First-principles data

[r2SCAN] Sc7Cl10 (space group C2/m): total magnetic moment per atom = 0.00 μB/atom